{"compound": "monoclinic ZrO2", "space_group": "P21/c", "system": "C-Cl pair (C_{O}–Cl_{O}), charge -2, spin 1/2, on the O site with 4 Zr at a mean 2.21 Å and the O site with 3 Zr at a mean 2.09 Å, about C1 symmetry, nucleus: Zr with 7 O at 2.06 to 2.29 Å, 5.55 Å from the atom with the most spin", "method": "r2SCAN on HSE06 geometries", "remark": "hardly checked against measurements for such a metal; the orbital term is left out, and may be large; the isotropic part lacks core polarization; in a test radical the isotropic part was over 25% off the all-electron value", "axial hyperfine parameter b of ⁹¹Zr (defined by A∥ = a + 2b) [MHz]": 0.36}
{"compound": "ZrHfO4", "space_group": "Pc", "system": "Si-vacancy pair (Si_{Hf}–V_{O}), polar orthorhombic phase, Hf and Zr in alternate (001) planes, charge -1, spin 1/2, on the O site with 2 Hf and 1 Zr at a mean 2.11 Å, about C1 symmetry, nucleus: Zr with 7 O at 2.09 to 2.29 Å, 3.12 Å from the atom with the most spin", "method": "r2SCAN on HSE06 geometries", "remark": "the isotropic part lacks core polarization; in a test radical the isotropic part was over 25% off the all-electron value", "axial hyperfine parameter b of ⁹¹Zr (defined by A∥ = a + 2b) [MHz]": -3.99}